DFT results

When Ca4Al3Sn [Pmm2, no. 25] is calculated with r²SCAN, the plasma frequency is 2.93 eV, the rms Fermi velocity is 4.35 ×10⁵ m/s, the resistivity times mean free path is 26.9 ×10⁻¹⁶ Ω m², the lowest plasma frequency is 1.78 eV, the highest plasma frequency is 3.77 eV and the resistivity times mean free path along best axis is 18.6 ×10⁻¹⁶ Ω m².
We ran r²SCAN on Na3Cr2PaSe6 [C2/m, no. 12] and found that its plasma frequency is 1.09 eV, its rms Fermi velocity is 2.13 ×10⁵ m/s, its resistivity times mean free path is 95.0 ×10⁻¹⁶ Ω m², its lowest plasma frequency is 0.35 eV, its highest plasma frequency is 1.33 eV and its resistivity times mean free path along best axis is 64.0 ×10⁻¹⁶ Ω m².
We ran r²SCAN on Mg2ZnSn2 [Ibam, no. 72] and found that its plasma frequency is 5.27 eV, its rms Fermi velocity is 8.12 ×10⁵ m/s, its resistivity times mean free path is 15.6 ×10⁻¹⁶ Ω m², its lowest plasma frequency is 4.34 eV, its highest plasma frequency is 5.82 eV and its resistivity times mean free path along best axis is 13.0 ×10⁻¹⁶ Ω m².
We ran r²SCAN on La7Zr [Fm-3m, no. 225] and found that its plasma frequency is 2.77 eV, its rms Fermi velocity is 2.48 ×10⁵ m/s and its resistivity times mean free path is 17.8 ×10⁻¹⁶ Ω m².
When Ba2Mg3GaGe4 [P-4m2, no. 115] is calculated with r²SCAN, the plasma frequency is 4.31 eV, the rms Fermi velocity is 9.36 ×10⁵ m/s, the resistivity times mean free path is 28.4 ×10⁻¹⁶ Ω m², the lowest plasma frequency is 0.53 eV, the highest plasma frequency is 5.27 eV and the resistivity times mean free path along best axis is 19.1 ×10⁻¹⁶ Ω m².
We ran r²SCAN on Rh5Te8 [P-3m1, no. 164] and found that its plasma frequency is 2.87 eV, its rms Fermi velocity is 3.20 ×10⁵ m/s, its resistivity times mean free path is 21.6 ×10⁻¹⁶ Ω m², its lowest plasma frequency is 2.60 eV, its highest plasma frequency is 3.00 eV and its resistivity times mean free path along best axis is 21.2 ×10⁻¹⁶ Ω m².
When HfTeSe [P3m1, no. 156] is calculated with r2SCAN+rVV10, the plasma frequency is 0.30 eV, the rms Fermi velocity is 2.26 ×10⁵ m/s, the lowest plasma frequency is 0.12 eV and the highest plasma frequency is 0.36 eV.
We ran r²SCAN on Ta4Nb3Cr [P4/mmm] and found that its plasma frequency is 6.48 eV, its rms Fermi velocity is 4.84 ×10⁵ m/s, its resistivity times mean free path is 6.00 ×10⁻¹⁶ Ω m², its lowest plasma frequency is 3.96 eV, its highest plasma frequency is 7.42 eV and its resistivity times mean free path along best axis is 4.56 ×10⁻¹⁶ Ω m².
When MgHfZnIn [Pmmm, no. 47] is calculated with r²SCAN, the plasma frequency is 4.66 eV, the rms Fermi velocity is 7.10 ×10⁵ m/s, the resistivity times mean free path is 17.2 ×10⁻¹⁶ Ω m², the lowest plasma frequency is 4.50 eV, the highest plasma frequency is 4.82 eV and the resistivity times mean free path along best axis is 16.3 ×10⁻¹⁶ Ω m².
When SrRhPF [P4/nmm] is calculated with r²SCAN, the plasma frequency is 3.46 eV, the rms Fermi velocity is 5.17 ×10⁵ m/s, the resistivity times mean free path is 22.1 ×10⁻¹⁶ Ω m², the lowest plasma frequency is 0.12 eV, the highest plasma frequency is 4.23 eV and the resistivity times mean free path along best axis is 14.7 ×10⁻¹⁶ Ω m².
When CaRu2PN [Cmcm, no. 63] is calculated with r²SCAN, the plasma frequency is 3.84 eV, the rms Fermi velocity is 4.90 ×10⁵ m/s, the resistivity times mean free path is 16.9 ×10⁻¹⁶ Ω m², the lowest plasma frequency is 3.02 eV, the highest plasma frequency is 4.32 eV and the resistivity times mean free path along best axis is 13.8 ×10⁻¹⁶ Ω m².
When VFe2Pd9 [P4/mmm] is calculated with r²SCAN, the plasma frequency is 3.40 eV, the rms Fermi velocity is 3.33 ×10⁵ m/s, the resistivity times mean free path is 16.3 ×10⁻¹⁶ Ω m², the lowest plasma frequency is 2.18 eV, the highest plasma frequency is 3.87 eV and the resistivity times mean free path along best axis is 13.1 ×10⁻¹⁶ Ω m².
When La3Y [R-3m] is calculated with r²SCAN, the plasma frequency is 2.82 eV, the rms Fermi velocity is 3.21 ×10⁵ m/s, the resistivity times mean free path is 21.4 ×10⁻¹⁶ Ω m², the lowest plasma frequency is 2.26 eV, the highest plasma frequency is 3.07 eV and the resistivity times mean free path along best axis is 18.1 ×10⁻¹⁶ Ω m².
When HfCu2Au8 [C2/m, no. 12] is calculated with r²SCAN, the plasma frequency is 4.14 eV, the rms Fermi velocity is 6.76 ×10⁵ m/s, the resistivity times mean free path is 20.6 ×10⁻¹⁶ Ω m², the lowest plasma frequency is 3.78 eV, the highest plasma frequency is 4.43 eV and the resistivity times mean free path along best axis is 17.4 ×10⁻¹⁶ Ω m².
We ran r²SCAN on Fe3Rh2Ir3 [Pmmm] and found that its plasma frequency is 4.71 eV, its rms Fermi velocity is 3.55 ×10⁵ m/s, its resistivity times mean free path is 8.54 ×10⁻¹⁶ Ω m², its lowest plasma frequency is 4.22 eV, its highest plasma frequency is 5.10 eV and its resistivity times mean free path along best axis is 7.54 ×10⁻¹⁶ Ω m².
We ran r²SCAN on Hf2V3Si4 [P2_1/c, no. 14] and found that its plasma frequency is 2.80 eV, its rms Fermi velocity is 3.06 ×10⁵ m/s, its resistivity times mean free path is 20.3 ×10⁻¹⁶ Ω m², its lowest plasma frequency is 2.58 eV, its highest plasma frequency is 3.01 eV and its resistivity times mean free path along best axis is 18.4 ×10⁻¹⁶ Ω m².